First-principles data

Formula, Space group, Functional, Result
NbNiSb, "Pnma, No. 62", r2SCAN meta-GGA, nearest neighbours (Ni–Sb) 2.46 Å; nearest neighbours (Nb–Ni) 2.82 Å
Sm2AlGe6, "C2/m, No. 12", r2SCAN meta-GGA, nearest neighbours (Ge–Ge) 2.48 Å; nearest neighbours (Al–Ge) 2.51 Å; nearest neighbours (Sm–Ge) 3.09 Å
Ti5NbZn2, "I4/mmm, No. 139", r2SCAN meta-GGA, nearest neighbours (Ti–Zn) 2.76 Å; nearest neighbours (Ti–Nb) 2.79 Å; nearest neighbours (Ti–Ti) 2.79 Å
Y5Sn3, "I4/mcm, No. 140", r2SCAN meta-GGA, nearest neighbours (Sn–Sn) 3.13 Å; nearest neighbours (Y–Y) 3.13 Å; nearest neighbours (Y–Sn) 3.15 Å
C14H12O8SZn, "P2/c, No. 13", r2SCAN+rVV10, nearest neighbours (H–O) 0.98 Å; nearest neighbours (H–C) 1.08 Å; nearest neighbours (C–O) 1.25 Å; nearest neighbours (C–C) 1.38 Å; nearest neighbours (O–S) 1.44 Å; nearest neighbours (Zn–O) 1.97 Å
CaLaIrCu, Amm2, r2SCAN meta-GGA, nearest neighbours (Ir–Cu) 2.58 Å; nearest neighbours (La–Ir) 2.99 Å; nearest neighbours (Ca–Cu) 3.02 Å
Hf4SiC2As, P-6m2, r2SCAN meta-GGA, nearest neighbours (Hf–C) 2.30 Å; nearest neighbours (Hf–As) 2.71 Å; nearest neighbours (Hf–Si) 2.81 Å
La5Co, "C2/m, No. 12", r2SCAN meta-GGA, nearest neighbours (La–Co) 2.69 Å; nearest neighbours (La–La) 3.48 Å
ThCu4Au, "F-43m, No. 216", r2SCAN meta-GGA, nearest neighbours (Cu–Cu) 2.51 Å; nearest neighbours (Cu–Au) 2.99 Å; nearest neighbours (Th–Cu) 2.99 Å
TlHgPF6, Cm, r2SCAN+rVV10, nearest neighbours (P–F) 1.61 Å; nearest neighbours (Hg–F) 2.99 Å; nearest neighbours (Tl–F) 3.00 Å
Ca2Ir2Sn, "Immm, No. 71", r2SCAN meta-GGA, nearest neighbours (Ir–Ir) 2.48 Å; nearest neighbours (Ir–Sn) 2.69 Å; nearest neighbours (Ca–Ir) 3.07 Å
Ca5LaN4, "C2/m, No. 12", r2SCAN meta-GGA, nearest neighbours (Ca–N) 2.37 Å; nearest neighbours (La–N) 2.61 Å
Cs4FeSbCl12, "P4/mmm, No. 123", r2SCAN+U+rVV10, nearest neighbours (Sb–Cl) 2.39 Å; nearest neighbours (Fe–Cl) 2.41 Å; nearest neighbours (Cs–Cl) 3.46 Å
La3Ge2S8Cl, "C2/c, No. 15", r2SCAN meta-GGA, nearest neighbours (Ge–S) 2.20 Å; nearest neighbours (La–Cl) 2.90 Å; nearest neighbours (La–S) 2.93 Å
CsRb2NpF6, "C2/m, No. 12", r2SCAN meta-GGA, nearest neighbours (Np–F) 2.31 Å; nearest neighbours (Rb–F) 2.78 Å; nearest neighbours (Cs–F) 2.90 Å
Ag14Mn2Se9, "P-3, No. 147", r2SCAN meta-GGA, nearest neighbours (Mn–Se) 2.54 Å; nearest neighbours (Ag–Se) 2.66 Å
Sc3Zn7Ga4, "C2/m, No. 12", r2SCAN meta-GGA, nearest neighbours (Zn–Ga) 2.42 Å; nearest neighbours (Zn–Zn) 2.54 Å; nearest neighbours (Sc–Ga) 2.93 Å
Ti2Pt4Zn3, "C2/m, No. 12", r2SCAN meta-GGA, nearest neighbours (Zn–Zn) 2.52 Å; nearest neighbours (Pt–Zn) 2.63 Å; nearest neighbours (Ti–Pt) 2.66 Å
Hf3Ag5, "P4/mmm, No. 123", r2SCAN meta-GGA, nearest neighbours (Ag–Ag) 2.83 Å; nearest neighbours (Hf–Ag) 2.93 Å; nearest neighbours (Hf–Hf) 3.08 Å
Sr3Ga3Ge2, Cmcm, r2SCAN meta-GGA, nearest neighbours (Ga–Ga) 2.39 Å; nearest neighbours (Ga–Ge) 2.52 Å; nearest neighbours (Sr–Ga) 3.23 Å; nearest neighbours (Sr–Ge) 3.24 Å
Ca2Rh2In, "C2/c, No. 15", r2SCAN meta-GGA, nearest neighbours (Rh–Rh) 2.53 Å; nearest neighbours (Rh–In) 2.66 Å; nearest neighbours (Ca–Rh) 2.99 Å
C18H46Cl2N2O2Si2, P-1, r2SCAN+rVV10, nearest neighbours (N–H) 1.04 Å; nearest neighbours (H–C) 1.09 Å; nearest neighbours (C–O) 1.41 Å; nearest neighbours (C–C) 1.51 Å; nearest neighbours (Si–O) 1.66 Å; nearest neighbours (H–Cl) 2.00 Å
Sc3CP, "Cmcm, No. 63", r2SCAN meta-GGA, nearest neighbours (Sc–C) 2.26 Å; nearest neighbours (Sc–P) 2.65 Å
La4SbSeS2, "P2/m, No. 10", r2SCAN+rVV10, nearest neighbours (La–S) 2.94 Å; nearest neighbours (La–Se) 3.11 Å; nearest neighbours (La–Sb) 3.16 Å